Calculated properties

an O vacancy with added F near the interface of amorphous Al2O3 on amorphous SiO2, 1.2 Å into the amorphous Al2O3 from interface 1
functional: r2SCAN meta-GGA
remark: one site in one model; shallow levels aren't counted
stable charge across the gap of amorphous Al2O3: 1 e